Computed values

a-InGaZnO (In:Ga:Zn = 10:1:1), O atom (bonded to 3 In and 1 Zn; to 2 In and 1 Zn without the defect; 3.81 Å from the defect) at an O vacancy holding one H (charge +1; as H on metal; the missing O was bonded to 4 In; nearest metals In at 2.0 Å, In at 2.5 Å, In at 2.6 Å, In at 3.4 Å and In at 4.2 Å); DFT-r2SCAN (remark: such values missed their lab check; a learned potential made the glass); C_Q(¹⁷O): 2.69 MHz; EFG tensor asymmetry: 0.20
wurtzite AlN in P6_3mc, complex of a substitutional boron impurity at the aluminum site and a substitutional boron impurity at the aluminum site, charge -1, spin 1/2, about C1 symmetry, nucleus: Al with 4 N at 1.88 to 1.93 Å, 2.47 Å from the atom with the most spin; DFT-HSE06 (remark: this charge is never the stable one); ²⁷Al C_Q: -2.10 MHz; asymmetry parameter of the electric-field-gradient (EFG) tensor: 0.37; net spin within the atom's Voronoi cell: 0.069 electrons; PAW-sphere s spin population of the atom: -0.001 electrons; local p-channel spin population (PAW-sphere projection): 0.010 electrons; d-orbital spin population in the atom's PAW sphere: 0.014 electrons
Ni_n cluster (n = 6) adsorbed on a 1T-phase PtSe2 monolayer; r²SCAN+rVV10 (remark: this method missed its lab check; reactions weren't searched for, so a lower one may exist); energy of the surface-bond-breaking configuration relative to the lowest-energy intact configuration: -5.28 eV
adsorbed MoBr4 on Mo(110) with preadsorbed CH3 at 7.1 per nm², 1.12 nm² cell; rev-vdW-DF2 (remark: this method missed its lab check on clean surfaces; an adsorbed state may be short-lived; it may split as it lands); change in adsorption energy relative to the clean surface (positive = weaker binding): 4.73 eV